Task: estimate the ωB97X-D3(BJ) result for the reactant complex of the gas-phase reaction Al(CH3CH(CH3)O)(CH3)2 + Si(OOH)(OSiH3)3 → Al(OOSi(OSiH3)3)(CH3)2 + CH3CH(CH3)OH (singlet; second reactant: a molecular model of a hydroperoxide; surface modeled: silica).
Answer: Al–O separation for the bond that undergoes scission in the reaction 1.78 Å, Al-O Mayer bond order (bond broken by the reaction) 0.80, H–O separation for the bond that undergoes scission in the reaction 1.02 Å, H-O Mayer bond order (bond broken by the reaction) 0.82, r_Al–O (bond formed during the reaction) 2.79 Å and Mayer bond index of the Al-O bond that the reaction creates 0.05

Task: estimate the ωB97X-D3(BJ) result for the transition state of the gas-phase ligand exchange Ir(hfac)(CO)2 + AlH3 → IrH(CO)2 + AlH2(hfac) (singlet path, step 2 of 2; hfac: hexafluoroacetylacetonate).
Answer: r_Al–O (bond formed during the reaction) 1.88 Å and Mayer bond index of the Al-O bond that the reaction creates 0.77

Task: estimate the B3LYP-D4/C-PCM result for the fourth transition state in the aqueous cleavage of the Al-O bond of Al(OH)2(H2O)-OSi(OH)3 (a cluster model of a silicate of Al) by HF2⁻ with NH4⁺ (3 further explicit waters, etchant at 1 mol/L, its parts already together, a path on which the metal first binds the new group; at this point: Al-O breaks).
Answer: r(Al–O_leaving) 2.584 Å and unsigned wavenumber of the imaginary mode 68 cm⁻¹

Task: estimate the PBE0-D3(BJ) result for gaseous Al(CH3O)Cl2.
Answer: Al–O(ligand) bond length at the Al centre 1.664 Å, Al–Cl(ligand) bond length at the Al centre 2.07 Å, intrinsic atomic orbital (IAO) charge on the central Al 1.20 e and QTAIM charge on the central Al atom 2.45 e